Simulation summary

Ga<sub>4</sub>La<sub>3</sub>Cl (I4/mcm, no. 140), F<sub>Cl</sub>, 1 of 4 replaced by DFT-HSE06 → substitution energy -1.46 eV
Mo4S2SeTe5 (P3m1), As substituting for S (site 2 of 2), 1 in 6 by DFT (LDA) (remark: doubtful: it includes the strain energy of another functional's geometry) → substitution energy 1.38 eV
Ti<sub>3</sub>La<sub>4</sub>O<sub>12</sub> (R-3, no. 148), Sc<sub>Ti</sub> (site 2 of 2), 1 of 6 replaced by PET-OMat-S (machine-learned potential) → substitution energy 1.11 eV
Cd<sub>2</sub>Ba<sub>2</sub>As<sub>3</sub> (C2/m, no. 12), Cu<sub>Cd</sub> (site 2 of 2), 1 of 12 replaced by N12 (remark: doubtful: it includes the strain energy of another functional's geometry) → substitution energy 0.52 eV
FeSi2 (P4/mmm), Ta substituting for Fe, 1 in 8 by DFT-r2SCAN → substitution energy 2.18 eV
ZrPt3Al2 (P63/mmc), Ni substituting for Al, 1 in 12 by MACE-MPA-0 (machine-learned potential) → substitution energy 1.43 eV
ZnMg<sub>2</sub>O<sub>3</sub> (P-3m1, no. 164), Al<sub>Zn</sub>, 1 of 4 replaced by PET-OMat-S (machine-learned potential) → substitution energy -0.75 eV
β-TaLi<sub>3</sub>O<sub>4</sub> (C2/c, no. 15), Pt<sub>Li</sub> (site 3 of 3), 1 of 12 replaced by DFT-r2SCAN → substitution energy 6.77 eV
Pd<sub>2</sub>Y<sub>3</sub> (R-3, no. 148), Zr<sub>Y</sub> (10-fold site), 1 of 18 replaced by optB88-vdW (remark: doubtful: it includes the strain energy of another functional's geometry) → substitution energy 0.70 eV
Ge<sub>3</sub>Si<sub>3</sub>C<sub>4</sub> (Imm2, no. 44), In<sub>Ge</sub> (site 1 of 3), 1 of 15 replaced by rMS-RPBEl (remark: doubtful: it includes the strain energy of another functional's geometry) → substitution energy 0.64 eV
W2TiMoSe8 (Pmm2), Bi substituting for Se (next to 1 Mo and 2 W), 1 in 16 by rev-vdW-DF2 (remark: doubtful: it includes the strain energy of another functional's geometry) → substitution energy 2.26 eV
InAgNi<sub>2</sub> (P-6m2, no. 187), Hg<sub>Ag</sub> (site 2 of 3), 1 of 9 replaced by DFT-r2SCAN → substitution energy -0.47 eV
CuAu<sub>3</sub> (Pm-3m, no. 221), vanadium-for-Au substitution, 1 of 24 replaced by MACE-MPA-0 (machine-learned potential) → substitution energy 0.40 eV
Y8Ge5Te (I-4), Si substituting for Ge (site 1 of 2), 1 in 10 by DFT-r2SCAN → substitution energy 0.40 eV
HfZrTi2N4 (P4/mmm), Mo substituting for Ti, 1 in 8 by SevenNet-l3i5 (machine-learned potential) → substitution energy 2.98 eV
Mo<sub>2</sub>NbTa<sub>4</sub>C<sub>7</sub> (Cm, no. 8), Cr<sub>Mo</sub> (site 1 of 2), 1 of 6 replaced by DFT-HSE06 (remark: doubtful: the cell isn't fully relaxed) → substitution energy -0.13 eV